Calculated properties

Task: estimate the HSE06 ΔSCF on r2SCAN+rVV10 geometries result for a surface Zn atom (bonded to 2 O and F, and to 2 F of the adsorbate; 2.5 Å below the adsorbate-free surface's top heavy atom) beside reacted NF3 (split into NO (with O from the slab, with no bond to the surface) and 3 × F (on Zn)) on fluorinated w-ZnO(10-10), 11.9 F nm⁻² (areal coverage of 0.75 per square nanometer) (remark: its lab check passed, but had no case like this; the surface is metastable, as it has a lower form; other products may be lower).
Answer: Zn 2p3/2 CLS relative to the substrate component 0.81 eV

Task: estimate the PBEsol ΔSCF on r2SCAN+rVV10 geometries result for a surface Zn atom (bonded to 4 O; 2.6 Å below the adsorbate-free surface's top heavy atom) beside the adsorbed product of the step O-BCl2* + H2O → O-BCl(OH)* + HCl (earlier: BCl3 binds at O-H and loses Cl as HCl) on a-InGaZnO4 functionalized with OH at 6.9 groups/nm² (areal coverage of 0.86 per square nanometer) (remark: its lab check passed, but had no case like this; one small patch, and a learned potential made the glass; the surface is metastable, as it has a lower form; the product may have lower forms).
Answer: Zn 2p3/2 CLS relative to the substrate component 0.21 eV